Calculated properties

At the DFT-r2SCAN level, Sc6Ru5Sn (#71) shows an ε′(633 nm) of 0.11 and an ε_2 at 633 nm of 15.
At the DFT-r2SCAN level, Y4GeTeS2 (#10) shows an ε′(633 nm) of 3.2 and an ε_2 at 633 nm of 8.0.
According to DFT-r2SCAN, Y2MgRh2 (#15) has an ε′(633 nm) of 1.9 and an ε_2 at 633 nm of 18.
At the DFT-r2SCAN level, Ca4Ga2Sn5 (#10) shows an ε′(633 nm) of -13 and an ε_2 at 633 nm of 19.
According to r2SCAN+rVV10, MoTe2 (Pmn21) has an ε′(633 nm) of 15 and an ε_2 at 633 nm of 10.
According to DFT-r2SCAN, Fe2Co2Pt3 (#65) has an ε′(633 nm) of -4.7 and an ε_2 at 633 nm of 31.
According to DFT-r2SCAN, La8IrGa2 (#12) has an ε′(633 nm) of -6.4 and an ε_2 at 633 nm of 26.
According to DFT-r2SCAN, NbMo14Al (Cmmm) has an ε′(633 nm) of -2.9 and an ε_2 at 633 nm of 31.